Task: estimate the RPBE on rescaled r2SCAN geometries result for the Cl-H pair (Cl on Mo's site and interstitial H) in Mo (space group Im-3m) (108-site supercell, 3.29 Å apart, sharing 1 host neighbour, H beside 4 Mo) (remark: not checked against measurements).
Answer: binding energy (positive for attraction) 0.035 eV

Task: estimate the RPBE on rescaled r2SCAN geometries result for the B-C interstitial pair in Ru (space group No. 194) (96-site supercell, B–C distance 1.78 Å, 3 shared host neighbors, B coordinated by 6 Ru and C by 6 Ru) (remark: not checked against measurements; may not be converged with the cell's size).
Answer: binding energy (positive for attraction) -0.209 eV

Task: estimate the PBEsol on rescaled r2SCAN geometries result for the substitutional-interstitial Cu-O pair (Cu on the Rh site) in Rh (space group No. 225) (4.20 Å pair in a 108-site cell, 1 host atom common to both first shells, O–Rh coordination number 4) (remark: not checked against measurements).
Answer: binding energy (positive for attraction) 0.054 eV

Task: estimate the DFT-r2SCAN result for the Ni-S complex formed by replacing two Cu atoms with one Ni and one S in Cu (space group No. 225) (108-site cell, d_pair = 3.66 Å, site-to-site distance 3.57 Å, 4 host neighbors in common) (remark: this method missed its lab check on indium's pairs in Cu and Ag).
Answer: binding energy (positive for attraction) -0.025 eV